Formula  Case  Theory  Remark  Result
a-GaZnO (Ga:Zn = 1:2)  Zn atom (bonded to 4 O; 3.60 Å from the defect) at interstitial H (charge +1; as a hydroxyl; nearest metals Ga at 2.2 Å, Ga at 2.4 Å, Zn at 2.5 Å, Zn at 2.7 Å and Zn at 2.9 Å)  DFT-r2SCAN  such values missed their lab check; a learned potential made the glass  ⁶⁷Zn quadrupole coupling constant (C_Q) 26.8 MHz; electric field gradient asymmetry parameter 0.28
InGaZnO4 (amorphous, low density, 4.75 g/cm³)  Zn atom (bonded to 4 O; 2.49 Å from the defect) at an O vacancy (charge 0; the missing O was bonded to 2 In and 1 Ga; nearest metals In at 1.5 Å, Ga at 1.7 Å, Zn at 2.5 Å, In at 2.7 Å and Ga at 3.0 Å)  HSE06 on r²SCAN geometries  such values missed their lab check; a learned potential made the glass; includes a lasting rearrangement of the glass; the sign means little, as η is near 1  ⁶⁷Zn quadrupole coupling constant (C_Q) -16.3 MHz
amorphous 3:1:1 indium-gallium-zinc oxide  Zn atom (bonded to 4 O at 1.87 to 2.05 Å), quenched structure 7, no defects  r²SCAN with semicore states  such values missed their lab check; a learned potential made the glass  ⁶⁷Zn quadrupole coupling constant (C_Q) -27.8 MHz
amorphous 2:1:2 indium-gallium-zinc oxide  Zn atom (bonded to 4 O at 1.91 to 2.08 Å), quenched structure 6, no defects  r²SCAN with semicore states  such values missed their lab check; a learned potential made the glass  ⁶⁷Zn quadrupole coupling constant (C_Q) 19.0 MHz
a-GaZnO (Ga:Zn = 1:5)  Zn atom (bonded to 4 O at 1.93 to 2.05 Å), quenched structure 4, no defects  r²SCAN with semicore states  such values missed their lab check; a learned potential made the glass  ⁶⁷Zn quadrupole coupling constant (C_Q) 16.1 MHz
amorphous 1:2:1 indium-gallium-zinc oxide  Zn atom (bonded to 5 O at 1.88 to 2.36 Å), quenched structure 7, no defects  r²SCAN with semicore states  such values missed their lab check; a learned potential made the glass  ⁶⁷Zn quadrupole coupling constant (C_Q) -21.6 MHz
amorphous 1:3:6 indium-gallium-zinc oxide  Zn atom (bonded to 5 O; to 4 O without the defect; 3.89 Å from the defect) at an O vacancy holding two H (charge 0; as two H on metals; the missing O was bonded to 1 Ga and 3 Zn; nearest metals Ga at 1.6 Å, Zn at 2.1 Å, Zn at 2.2 Å, Zn at 2.7 Å and Zn at 3.4 Å)  LAK on r²SCAN geometries  such values missed their lab check; a learned potential made the glass  ⁶⁷Zn quadrupole coupling constant (C_Q) -10.6 MHz
amorphous 1:1:2 indium-gallium-zinc oxide  Zn atom (bonded to 4 O; 2.47 Å from the defect) at interstitial H (charge -1; as a hydroxyl; nearest metals Zn at 2.5 Å, Zn at 2.6 Å, Zn at 2.6 Å, Zn at 2.6 Å and In at 2.7 Å)  LAK on r²SCAN geometries  such values missed their lab check; a learned potential made the glass; it may ionize in a larger cell; metals trap two of the electrons, and in HSE06 such forms are almost never as stable as charge +1; includes a lasting rearrangement of the glass; the sign means little, as η is near 1  ⁶⁷Zn quadrupole coupling constant (C_Q) 24.4 MHz
a-InZnO (In:Zn = 1:3)  Zn atom (bonded to 4 O at 2.01 to 2.11 Å), quenched structure 5, no defects  LAK on r²SCAN geometries  such values missed their lab check; a learned potential made the glass  ⁶⁷Zn quadrupole coupling constant (C_Q) -11.6 MHz
a-GaZnO (Ga:Zn = 2:1)  Zn atom (bonded to 4 O; 3.82 Å from the defect) at interstitial H (charge -1; as a hydroxyl; nearest metals Ga at 2.3 Å, Zn at 2.4 Å, Ga at 2.5 Å, Ga at 2.5 Å and Zn at 2.7 Å)  HSE06 on r²SCAN geometries  such values missed their lab check; a learned potential made the glass; metals trap two of the electrons; includes a lasting rearrangement of the glass  ⁶⁷Zn quadrupole coupling constant (C_Q) -5.0 MHz
amorphous In-Ga-Zn oxide (In:Ga:Zn = 1:3:2)  Zn atom (bonded to 4 O at 1.93 to 2.01 Å), defect-free, quenched sample 6  r²SCAN with semicore states  such values missed their lab check; a learned potential made the glass  ⁶⁷Zn quadrupole coupling constant (C_Q) 14.1 MHz
a-GaZnO (Ga:Zn = 1:1)  Zn atom (bonded to 4 O; 2.27 Å from the defect) at an O vacancy holding two H (charge 0; as two H on metals; the missing O was bonded to 2 Ga and 1 Zn; nearest metals Ga at 1.8 Å, Ga at 1.9 Å, Zn at 2.4 Å, Zn at 2.6 Å and Ga at 3.4 Å)  LAK on r²SCAN geometries  such values missed their lab check; a learned potential made the glass; includes a lasting rearrangement of the glass; the sign means little, as η is near 1  ⁶⁷Zn quadrupole coupling constant (C_Q) -18.1 MHz
a-InZnO (In:Zn = 1:1)  Zn atom (bonded to 4 O; 3.87 Å from the defect) at interstitial H (charge -1; as a hydroxyl; nearest metals In at 2.5 Å, In at 2.7 Å, In at 2.8 Å, In at 2.8 Å and In at 3.1 Å)  DFT-r2SCAN  such values missed their lab check; a learned potential made the glass; it may ionize in a larger cell; metals trap two of the electrons, and in HSE06 such forms are almost never as stable as charge +1  ⁶⁷Zn quadrupole coupling constant (C_Q) -14.6 MHz; electric field gradient asymmetry parameter 0.81
a-InZnO (In:Zn = 1:2)  Zn atom (bonded to 4 O; 3.67 Å from the defect) at an O vacancy holding one H (charge +1; as H on metal; the missing O was bonded to 4 Zn; nearest metals Zn at 1.8 Å, Zn at 1.8 Å, Zn at 2.0 Å, Zn at 2.4 Å and Zn at 3.1 Å)  LAK on r²SCAN geometries  such values missed their lab check; a learned potential made the glass  ⁶⁷Zn quadrupole coupling constant (C_Q) -12.7 MHz
amorphous In-Ga-Zn oxide (In:Ga:Zn = 2:3:1)  Zn atom (bonded to 4 O; 3.89 Å from the defect) at interstitial H (charge -1; as a hydroxyl; nearest metals In at 2.6 Å, In at 2.7 Å, In at 2.7 Å, In at 2.8 Å and In at 2.9 Å)  LAK on r²SCAN geometries  such values missed their lab check; a learned potential made the glass; it may ionize in a larger cell; metals trap two of the electrons, and in HSE06 such forms are almost never as stable as charge +1; includes a lasting rearrangement of the glass  ⁶⁷Zn quadrupole coupling constant (C_Q) -19.7 MHz
amorphous In-Zn oxide (In:Zn = 1:5)  Zn atom (bonded to 5 O at 2.01 to 2.18 Å), defect-free, quenched sample 4  LAK on r²SCAN geometries  such values missed their lab check; a learned potential made the glass  ⁶⁷Zn quadrupole coupling constant (C_Q) 15.5 MHz